DFT results

CsTl2IF2 (P21/m)
functional: r²SCAN+rVV10
minimum thallium–fluorine bond distance d_min: 2.40 Å
minimum cesium–fluorine bond distance d_min: 2.90 Å
minimum thallium–iodine bond distance d_min: 3.34 Å

KMo2S4 (P2)
functional: r²SCAN+SOC
VB spin splitting: 0.00 meV
SOC-induced conduction-band spin splitting: 0.00 meV

TlMn3Se5 (C2/m)
functional: r²SCAN
magnetic moment at the Tl site: 0.04 μ_B

Sc4Cd3Al (P4/mmm)
functional: r²SCAN
R(450 nm): 46 %
R(550 nm): 51 %
R(633 nm): 54 %
R(650 nm): 55 %